Calculated properties

Crystal & System & Theory & Remark & Energy of adsorption, negative when adsorption is favorable [eV] \\
\hline
SiH4 adsorbed on hydroxylated α-Al2O3(1-102), with 4.1 terminal OH and 4.1 bridging OH per nm² & coverage 0.82 per nm², intact & rev-vdW-DF2//r²SCAN+rVV10 & not checked against measurements & -0.43 \\